DFT results

Crystal  Symmetry  Method  Mean distance from the P site to its 2 nearest neighbours [Å]
BaPAs  P21/m  r2SCAN  2.309